Calculated properties

* thallium(I) acetylacetonate (C$_5$H$_7$O$_2$Tl) (#45): r²SCAN with spin–orbit coupling valence-band spin splitting Δ$_v$ 1 meV, conduction band spin-splitting energy 8 meV, spin-splitting coefficient α$_{CB}$ 0.08 eV Å
* Gd1 Pd3 (#221): DFT (r2SCAN) V$_{zz}$(Gd) 0.00 ×10²¹ V/m², V$_{zz}$(Pd) -11.0 ×10²¹ V/m², EFG asymmetry parameter η at the Pd site 0.00, magnitude of the Pd quadrupole coupling constant 175 MHz, highest ν$_{NQR}$(Pd) 52.6 MHz
* Gd2 O15 W4 (#14): DFT (r2SCAN) stiffness coefficient c$_{44}$ 36.8 GPa, stiffness coefficient c$_{55}$ 25.5 GPa, stiffness coefficient c$_{66}$ 34.0 GPa, stiffness coefficient c$_{15}$ -8.7 GPa, stiffness coefficient c$_{25}$ -6.1 GPa, stiffness coefficient c$_{35}$ -3.4 GPa
* B2 Ba1 O6 Rh1 (#148): DFT (r2SCAN) average Bader charge of Ba 1.69 e, average Bader charge of Rh 1.77 e, average Bader charge of B 2.40 e, average Bader charge of O -1.38 e
* BaTi5O11 (P21/c): DFT (r2SCAN) stiffness coefficient c$_{44}$ 64.0 GPa, stiffness coefficient c$_{55}$ 69.6 GPa, stiffness coefficient c$_{66}$ 64.7 GPa, stiffness coefficient c$_{15}$ 19.2 GPa, stiffness coefficient c$_{25}$ 4.1 GPa, stiffness coefficient c$_{35}$ -0.1 GPa
* magnesium thiogallate (MgGa$_2$S$_4$) (#82): DFT (r2SCAN) in-plane (ab) hole effective mass 1.7 m0, m$_h$* along c 1.5 m0
* Au1 Cs6 H5 (#12): r²SCAN+rVV10 nearest-neighbour Cs–H distance 3.00 angstrom, nearest-neighbour Cs–Au distance 3.45 angstrom
* As2 Bi1 Sc4 (#63): DFT (r2SCAN) average QTAIM atomic volume of Sc 13.9 Å^3, average QTAIM atomic volume of Bi 42.8 Å^3, average QTAIM atomic volume of As 31.8 Å^3